DFT results

At the PBEsol ΔSCF on r2SCAN+rVV10 geometries level, a C atom (in C2H5; bonded to 2 H and C, and to 2 Rh of the surface; one of 2 alike) of reacted GaEt3 (split into C2H5Ga (on Rh) and 2 × C2H5 (on Rh)) on bare Rh(111) (coverage 1.01 per nm²) (remark: not checked against measurements; other products may be lower) shows a core-level C 1s binding-energy shift (relative to C bonded to 2 H, C and Ga in gaseous GaEt3, after adding the adsorbate-free surface's work function) of -0.31 eV.